Simulation summary

* AlN (aluminum nitride), hafnium–hafnium defect pair (Hf_Al–Hf_Al), charge -1, spin 1/2, about Cs symmetry, nucleus: Al with 4 N at 1.77 to 1.90 Å, 3.32 Å from the atom with the most spin: r²SCAN on HSE06 geometries (remark: the isotropic part lacks core polarization) isotropic ²⁷Al hyperfine coupling a 43.1 MHz, axial ²⁷Al hyperfine coupling b (A∥ = a + 2b) 2.63 MHz
* aqueous cleavage of the B-O bond of BF2-OSi(OH)3 (a cluster model of borosilicate glass) by two HF, 1 M pre-complexed etchant, +3 explicit H2O, associative route: ωB97M-V/C-PCM//B3LYP-D4 (remark: this method missed its lab check; in ωB97M-V/SMD it lies below a neighboring minimum, so is no barrier from that side) Gibbs energy of the second transition state relative to the separated reactants (2 H transfers, 25 °C) -13.8 kJ/mol
* amorphous In-Ga-Zn-O (In:Ga:Zn = 4:1:1), In atom (bonded to 6 O at 2.08 to 2.39 Å), quenched structure 5, no defects: r²SCAN (remark: such values missed their lab check, which had only other elements; a learned potential made the glass) quadrupole coupling C_Q of ¹¹⁵In 185 MHz, field-gradient asymmetry η 0.35
* bare (111)-oriented Ir, band of the rock of CH3 bonded to C (the 3rd highest in wavenumber of 3 such; 4 modes per cell) at the reacting site before the step ZnEt* → Zn* + Et* (earlier: ZnEt2 dissociates at its bond to Et), cell area 1.0 nm²: r²SCAN+rVV10 (remark: noisy force constants) share of the named motion in the band 55 %
* dried amorphous SiO2, with strained, exposed Si and 1.4 free OH per nm², Si atom (bonded to H and 3 N) of intact adsorbed SiH(NMe2)3, coverage 0.69 per nm²: PBEsol ΔSCF on r²SCAN+rVV10 geometries (remark: its lab check passed, but had no case like this; one small patch, and a learned potential made the glass; the surface is metastable, as it has a lower form; at best metastable, as a reacted form is lower) core-level Si 2p3/2 binding energy (from the vacuum level of the adsorbate-free surface, calibrated to one measured line) 107.37 eV, core-level Si 2p3/2 binding-energy shift (relative to the substrate's own line) -1.20 eV
* GaAs (gallium(III) arsenide) [F-43m, cubic], periodically ordered alloy containing 1 Bi_As per 8 As lattice sites, Ga8As7Bi (F-43m), uncharged cell: RPBE mean lattice constant a (of the host's cell) 5.899 Å
* RhAl (rhodium aluminide) [Pm-3m, cubic], iodine at an interstitial site (I_i), minimum-energy I site, neighbors: 2 Al and 4 Rh, Al dislodged from host lattice sites, HI precursor giving off H2: RPBE on rescaled r²SCAN geometries (remark: not checked against measurements; the small cell strains the interstitial, raising its energy) solution energy (without zero-point energy) 11.47 eV, solution energy (with zero-point energy from r2SCAN) 11.51 eV
* NbN (niobium mononitride) [Fm-3m, cubic], under equibiaxial tensile strain in the (100) plane, relaxed along the normal: r²SCAN (remark: in r2SCAN the structure is unstable, or nearly so, even before it's strained) mean in-plane true stress (at 12% biaxial strain) 38.9 GPa, mean in-plane true stress (at 14% biaxial strain) 39.6 GPa, mean in-plane true stress (at 16% biaxial strain) 38.9 GPa, mean in-plane true stress (at 18% biaxial strain) 38.0 GPa
* Ni2Al3 intermetallic [P-3m1, trigonal], freestanding 1.06-nm-diameter nanowire oriented along the [0001] direction, 32 atoms per unit cell, composition Al19Ni13, T = 300 K, transport along the wire axis: r²SCAN (remark: not checked against measurements) ballistic conductance 8.60 G₀, ballistic conductance per cross-sectional area 0.751 ×10¹⁵ S/m², ratio to the bulk's ballistic conductance per area 1.76, ratio to the bulk's conductivity (at the same constant relaxation time) 1.16
* bare tetragonal SrTiO3(001), TiO2-ended, ordered monolayer of the sulfonic acid C8H18O3S (R-SO3H → RSO3* + H*, R = octyl, H* on a surface anion), 2.2 molecules/nm², 2 per cell: BEEF-vdW on rev-vdW-DF2 geometries (remark: this kind of calculation missed its lab check; such changes were mostly too negative) change in work function on coating (the step in the vacuum level, with no band bending) -0.01 eV
* h-boron nitride [P63/mmc, hexagonal], nitrogen–vacancy defect pair (N_B–v_B), at the measured lattice, charge +1, spin 1, about C2v symmetry, nucleus: B with 3 N at 1.43 to 1.46 Å, 2.37 Å from the atom with the most spin, mean of 2 alike: r²SCAN on HSE06 geometries (remark: in a test radical the isotropic part was over 25% off the all-electron value) isotropic ¹¹B hyperfine coupling a 0.17 MHz, axial ¹¹B hyperfine coupling b (A∥ = a + 2b) 1.16 MHz
* ZrN (zirconium mononitride) [Fm-3m, cubic], Ge dissolved, Δμ_i ≤ 0 and vacancy E_f ≥ 0 as the only bounds on the rich limits, no limits from other compounds: RPBE on r²SCAN geometries (remark: the same calculation in r2SCAN missed its lab check) equilibrium activation energy of diffusion by N vacancies, from its most stable site (Zr-rich) 3.06 eV, equilibrium activation energy of diffusion by N vacancies, from its most stable site (N-rich) 7.11 eV